{"formula": "B31 NiSi(100) surface", "case": "10.2 Å thick film", "xc": "GGA-PBEsol", "work function [eV]": 4.88, "experiment": "NiSi (Pnma): work function 4.7 eV"}
{"formula": "ε-HfH2(100) surface", "case": "8.7 Å thick film", "xc": "GGA-PBEsol", "work function [eV]": 3.21}
{"formula": "orthorhombic TiNiSi2(001) surface", "sg": "Pmmn, #59", "case": "9.7 Å thick film", "xc": "RPBE", "work function [eV]": 3.25}
{"formula": "cubic LuGa3(111) surface", "sg": "Pm-3m, #221", "case": "7.2 Å thick film", "xc": "r²SCAN", "work function [eV]": 4.14}
{"formula": "trigonal HfWCN(11-20) surface", "sg": "P3m1, #156", "case": "4.5 Å thick film", "xc": "LDA", "work function [eV]": 3.81}
{"formula": "SrSnP", "case": "slab cut parallel to the (100) plane, ca. 9 Å thick, in the ordered crystal's own setting", "xc": "GGA-PBEsol", "work function [eV]": 3.43}
{"formula": "monoclinic VPtSe2Te2", "sg": "Cm, #8", "case": "nanosheet, 1L", "xc": "PBE+D3(BJ)", "work function [eV]": 4.58}
{"formula": "B27 TiSi(010) surface", "case": "5.5 Å thick film", "xc": "GGA-PBEsol", "work function [eV]": 4.17}